DFT results

Task: estimate the HSE06 result for MgSi2O5 (Cmcm, No. 63) (fixed MgTi2O5 cell).
Answer: calculated band gap 4.47 eV

Q: What does DSH give for Fr2NbSeI5 (I4mm, No. 107)?
A: The calculated band gap is 2.34 eV.

Task: estimate the LDA result for MgRh2Al (P4/mmm, No. 123).
Answer: calculated band gap 0.00 eV

Q: What does HSE03+SOC give for Ca2HfZrSbP3 (Pm, No. 6) (+1% biaxial strain in (001), no Poisson relaxation)?
A: The calculated band gap is 0.00 eV.

Q: What does DSH+SOC give for Cs3KLi2P2 (Pm, No. 6)?
A: The calculated band gap is 2.11 eV.

Task: estimate the HISS result for Fr2KLuI6 (Fm-3m).
Answer: calculated band gap 4.86 eV

Q: What does HSE06+D3 give for solid hydrogen peroxide (HO) (P41212, No. 92) (ε_biax = +2.4% in the (110) plane)?
A: The calculated band gap is 7.28 eV.

Task: estimate the HSE12 result for Al3GaO4 (P1, No. 1) (+2.4% strain along [001], no Poisson relaxation).
Answer: calculated band gap 3.66 eV

Q: What does HSE06 give for NaAgC2 (P4/mmm)?
A: The calculated band gap is 2.16 eV.

Task: estimate the GW (G0W0 from r2SCAN) result for CaPb3Ga4O10 (P1, No. 1).
Answer: calculated band gap 2.94 eV

Q: What does r2SCAN0 give for Al2In2SnO8 (C2/m)?
A: The calculated band gap is 5.28 eV.

Q: What does HSEsol give for CdZn3Se2Te2 (R3m)?
A: The calculated band gap is 0.85 eV.

Task: estimate the HSE06 result for Zr4AgCu (Cmmm, No. 65).
Answer: calculated band gap 0.00 eV

Task: estimate the GW (G0W0 from r2SCAN) result for Mg2HgZn3Te6 (P3m1, No. 156).
Answer: calculated band gap 1.54 eV

Q: What does PBEsol give for Ba2ScO4 (I4/mmm)?
A: The calculated band gap is 0.00 eV.

Task: estimate the vdW-DF2 result for Al4AsSb3 (I-42m, No. 121).
Answer: calculated band gap 0.67 eV